Calculated properties

[DFT (PBEsol)] hexagonal ordered Hf0.5Zr0.5 (space group P-6m2), under biaxial strain of +1.5% in the (0001) plane (remark: without LO-TO splitting): top zone-centre optical mode = 138 cm^-1
[DFT (PBEsol)] monoclinic CsReN2F2 (space group C2/c), -1% uniaxial deformation along [100]: energy relative to the unstrained structure = 0.586 meV per atom, stress along the uniaxial loading direction (positive for tension) = -0.705 GPa